CaMgScIn (space group No. 216), point defect Hf_Sc, 1 of 8 replaced
functional: SOGGA
mean density of states in a window of roughly ±0.4 eV centred on E_F: 0.713 states/eV per atom

Sn3GeS4Se4, neutral point defect S_Se (site 3 of 4) in a sheet, supercell of 36 atoms
functional: r2SCAN
calculated width of the largest electronic gap close to E_F: 0.856 eV
calculated E_gap (HOMO-LUMO): 0.856 eV

ordered Sr0.5Ca2.5Mg2 (space group No. 123)
functional: PBEsol
mean density of states in a window of roughly ±0.2 eV centred on E_F: 1.025 states/eV per atom

GaAlP2 (space group P2/m), (001) surface, 19.4 Å film
functional: TASK
E_vac − E_CBM: 3.6 eV

Mn3Fe2Ge3 (space group No. 193)
functional: PBEsol
ΔH_f: -0.1 eV atom⁻¹

Cu2MoBr6 (space group No. 148), sheet, 1L
functional: r2SCAN+D3(BJ)
mean distance to the closest neighbouring atom: 2.369 Å
z_max − z_min of the atomic positions: 3.061 Å
lattice constant a: 6.586 Å

Ga4TeSeS2 (space group No. 6)
functional: HISS
m_e*: 0.35 m_e

SrPd3CuAg (space group No. 194)
functional: HSE06
calculated E_g: 0.0 eV

(100)-oriented LaIr2GaGe surface (space group No. 129), t_film = 8.4 Å
functional: r2SCAN+D3(BJ)
WF: 3.8 eV

stannite-type Cu2CdGeTe4, point defect Sn_Cd, 1 of 5 replaced
functional: PBEsol
remark: doubtful
ΔE_sub: 0.9 eV

VNbO4 (space group No. 13), point defect F_O (next to 2 Nb and 1 V), 1 of 16 replaced
functional: r2SCAN
total spin magnetic moment of the cell: 9 μB
largest single-site spin moment (m_max): 1.893 μB

(010)-oriented Hf2ZrCoCu2Al3 surface (space group No. 38), t_film = 16.7 Å
functional: HSE06
mean density of states in a window of roughly ±0.2 eV centred on E_F: 0.469 states/eV per atom